Compound; Symmetry; Case; Functional; Remark; Result
monoclinic Li2WOF5; No. 8; -; hybrid DFT (HSE06); -; density of states within about 0.2 eV of the Fermi level 0.514 states/eV per atom
trigonal intermetallic Li3TbBi2; No. 164; -; DFT (r2SCAN); -; "density of states within about 0.2 eV of the Fermi level 0.745 states/eV per atom; spin polarisation near the Fermi level -95.08 %; largest spin moment on one atom 5.943 μB"
orthorhombic intermetallic CaCuIn2; No. 63; at 0.5 GPa; r2SCAN+SOC; -; density of states within about 0.2 eV of the Fermi level 0.279 states/eV per atom
tetragonal intermetallic HfNbMn2; No. 123; -; vdW-DF; -; "density of states within about 0.2 eV of the Fermi level 0.768 states/eV per atom; mean Fermi velocity 3.707 10⁵ m/s; spin polarisation near the Fermi level -32.02 %; largest spin moment on one atom 0.367 μB"
Ti2MoVN4; P3m1; on the lattice of Cr2MoVN4; DFT (r2SCAN); -; density of states within about 0.2 eV of the Fermi level 0.613 states/eV per atom
CaF2-type NiSi2; -; -2.25% biaxial strain in the (110) plane, other dimensions held; WC; -; "density of states within about 0.2 eV of the Fermi level 0.292 states/eV per atom; mean Fermi velocity 6.195 10⁵ m/s"
hexagonal intermetallic SrPtZn; No. 194; on the lattice of BaPtZn; PBEsol+SOC; doubtful; density of states within about 0.2 eV of the Fermi level 0.435 states/eV per atom
rhombohedral intermetallic Nb2W5; No. 166; +1% biaxial strain in the (0001) plane; rev-vdW-DF2; -; "density of states within about 0.2 eV of the Fermi level 0.399 states/eV per atom; energy relative to the unstrained cell 4.133 meV/atom; mean in-plane stress, positive in tension 4.137 GPa"
ε1-Cu3Ge; Pmmn; +2% biaxial strain in the (010) plane; DFT (PBEsol); -; "density of states within about 0.2 eV of the Fermi level 0.281 states/eV per atom; mean in-plane stress, positive in tension 3.679 GPa"
RhZn2Ga; P63/mmc; -; SOGGA; -; density of states within about 0.2 eV of the Fermi level 0.455 states/eV per atom
cubic intermetallic MgRh2Zn; No. 225; on the lattice of MgRh2Si; WC; -; "density of states within about 0.2 eV of the Fermi level 0.743 states/eV per atom; mean Fermi velocity 4.944 10⁵ m/s"
Co2NiZnN; P4/mmm; -; hybrid DFT (HSE06); -; "density of states within about 0.2 eV of the Fermi level 0.149 states/eV per atom; spin polarisation near the Fermi level -32.47 %; shear modulus (Hill average) 72.07 GPa; Young's modulus (Hill average) 189.1 GPa; elastic constant C11 319.2 GPa; elastic constant C12 77.35 GPa"
cubic intermetallic Pd7Al; No. 225; on the lattice of Ag7Al; vdW-DF3-opt1; -; density of states within about 0.2 eV of the Fermi level 1.558 states/eV per atom
Ba2Mg3Si; R-3m; -; DFT (PBEsol); -; "density of states within about 0.2 eV of the Fermi level 0.666 states/eV per atom; shear modulus (Hill average) 19.52 GPa; Young's modulus (Hill average) 48.55 GPa; elastic constant C11 59.49 GPa; elastic constant C12 21.94 GPa; elastic constant C13 17.27 GPa"
ZrGe; Pnma; -; hybrid DFT (HSE06); -; density of states within about 0.2 eV of the Fermi level 0.180 states/eV per atom
Mg2Ga; P4/nmm; -; DFT (PBEsol); -; "density of states within about 0.2 eV of the Fermi level 0.339 states/eV per atom; Drude plasma energy (mean over directions) 6.420 eV; Drude plasma energy (in the basal plane) 7.198 eV; Drude plasma energy (along c) 4.478 eV; resistivity times mean free path, ρλ (mean over directions) 11.87 10⁻¹⁶ Ω m²; resistivity times mean free path, ρλ (in the basal plane) 9.815 10⁻¹⁶ Ω m²"
rhombohedral Sn7Si (tin silicide); No. 160; -; HSEsol; -; density of states within about 0.2 eV of the Fermi level 0.033 states/eV per atom
monoclinic PdGeTe4; No. 10; -; rVV10; doubtful: it relaxed to a cell whose proportions differ from the given one's by over 8%; density of states within about 0.2 eV of the Fermi level 0.544 states/eV per atom
orthorhombic intermetallic NbPt; No. 38; -; r2SCAN+SOC; -; density of states within about 0.2 eV of the Fermi level 0.883 states/eV per atom
trigonal Ti3CN2; No. 164; -; DFT (PBEsol); -; "density of states within about 0.2 eV of the Fermi level 0.371 states/eV per atom; shear modulus (Hill average) 206.2 GPa; Young's modulus (Hill average) 499.8 GPa; elastic constant C11 555.0 GPa; elastic constant C12 146.5 GPa; elastic constant C13 166.3 GPa"
tetragonal Sr2NbO4 (strontium niobium oxide); No. 139; +2% uniaxial strain along [110]; DFT (r2SCAN); -; "density of states within about 0.2 eV of the Fermi level 0.423 states/eV per atom; energy relative to the unstrained cell 2.393 meV/atom; uniaxial stress, positive in tension 2.620 GPa"
TiV; P21/m; -; MS1; -; "density of states within about 0.2 eV of the Fermi level 1.529 states/eV per atom; mean Fermi velocity 2.289 10⁵ m/s"
rhombohedral Hf2GaC (hafnium gallium carbide); No. 166; +0.75% uniaxial strain along [11-20]; DFT (LDA); -; "density of states within about 0.2 eV of the Fermi level 0.292 states/eV per atom; mean Fermi velocity 6.168 10⁵ m/s"
trigonal NbTi3Sb2P2; No. 156; +3% uniaxial strain along [0001]; hybrid DFT (HSE06); -; "density of states within about 0.2 eV of the Fermi level 0.335 states/eV per atom; energy relative to the unstrained cell 6.914 meV/atom; uniaxial stress, positive in tension 4.185 GPa"